formula  symmetry  method  reflection dip wavelength λ_dip [nm]  reflectance at the dip minimum [%]
Ga2 In1 Rh1  Cmcm  DFT-r2SCAN  550  51
ScZr4P5  I4/mmm  DFT-r2SCAN  610  34
Mn4Co3Ni  P4/mmm  DFT-r2SCAN  650  45
Ga1 Si2 Y2  P4/mbm  DFT-r2SCAN  450  51
SrNi4In  F-43m  DFT-r2SCAN  390  35
BaLaNi2Ge4  Amm2  DFT-r2SCAN  500  40
Hf1 N4 Ti3  Pm-3m  DFT-r2SCAN  420  9
ScHf2Te4  C2/m  r2SCAN+rVV10  640  28
BaVO3  Pm-3m  r2SCAN+U  390  13
Ca3 Si1 Zn3  C2/m  DFT-r2SCAN  520  45
Fe3Co4  R-3m  DFT-r2SCAN  620  49
Ir4 Sc3 Zn1  P4/mmm  DFT-r2SCAN  410  35
Ca1 Sc1 Zn2  P4/mmm  DFT-r2SCAN  580  47
Au4 Nb1 Ti1  P4/mmm  DFT-r2SCAN  620  49
Co1 Cu1 S4  P2/m  DFT-r2SCAN  670  21
Al4 Co5 Cr1  P4/mmm  DFT-r2SCAN  600  48
Ag6 Ca2 P5  I4/mmm  DFT-r2SCAN  670  33
Ca2AgIn  P4/mmm  DFT-r2SCAN  550  42
Al1 Ca4 Ga2  R-3m  DFT-r2SCAN  650  57
Ba1 Ge4 Ir4 La1  P4/mmm  DFT-r2SCAN  550  40
Al1 Cu1 S4 Ti1  Imma  DFT-r2SCAN  440  24
Au1 Ca2 Mg1 N1  P4/mmm  DFT-r2SCAN  610  17
Mg4 Pt15 Zn1  P4/mmm  DFT-r2SCAN  610  62
Ba1 Ga1 Pd1 Zn2  Imm2  DFT-r2SCAN  520  55